* Tl3TiCl6 (P21/c): HSE06 computed energy gap 2.54 eV
* AgAl5Te8 (C2): HSE06 computed energy gap 1.54 eV
* Nb12Ge3As (Pmmm): r2SCAN computed energy gap 0.00 eV
* CuP3O9 (Cc): r2SCAN computed energy gap 1.14 eV
* Cs3NaTh2S6 (C2/m): HSE06 computed energy gap 3.69 eV
* GaPO3Se (P1): HSE06 computed energy gap 4.29 eV
* C4H6CaN6O8P2 (P21/c): HSE06 computed energy gap 6.59 eV
* NaBr·H2O (Pmma): HSE06 computed energy gap 5.58 eV
* Mg6PtAu2 (P-62m): r2SCAN computed energy gap 0.00 eV
* Cs6SrBr8 (R-3): HSE06 computed energy gap 5.38 eV
* RbNiRhBr6 (P312): HSE06 computed energy gap 3.04 eV
* Co(CH4N2S)2(SCN)2 (P-1): HSE06 computed energy gap 3.37 eV
* TaV2O6 (Amm2): HSE06 computed energy gap 1.39 eV
* K7N12Cl (R-3): r2SCAN computed energy gap 0.00 eV
* CoCl2·4H2O (P21/c): HSE06 computed energy gap 4.89 eV
* Mg5RhIn2 (I4/mmm): r2SCAN computed energy gap 0.00 eV
* Bi2(SeO3)2(SeO4) (C2/c): HSE06 computed energy gap 4.99 eV
* RhSn4S8 (R-3m): r2SCAN computed energy gap 0.00 eV
* PtVS4 (P1): r2SCAN+rVV10 computed energy gap 0.36 eV
* C12H8CoN10 (C2/m): HSE06 computed energy gap 3.04 eV
* LiV2F10·2H2O (P1): HSE06 computed energy gap 1.97 eV
* TcICl3 (Cc): HSE06 computed energy gap 1.93 eV
* K2LiLuAs2 (Ibam): HSE06 computed energy gap 1.98 eV
* NaAc(CO3)2 (Pmc21): HSE06 computed energy gap 6.71 eV
* Fr2NaTlF6 (Fm-3m): HSE06 computed energy gap 5.51 eV
* FrAg3O2 (P-3m1): HSE06 computed energy gap 2.50 eV
* CsNaLaCl5 (C2/c): HSE06 computed energy gap 6.33 eV
* C8H5F (P21/c): r2SCAN+rVV10 computed energy gap 3.77 eV
* MgCdNp2O8 (Cmmm): HSE06 computed energy gap 3.20 eV
* V6Zn (R-3): r2SCAN computed energy gap 0.00 eV
* EuMnOSe (Cmc21): HSE06 computed energy gap 1.86 eV
* CaNiPtO4 (Imma): r2SCAN+U computed energy gap 1.47 eV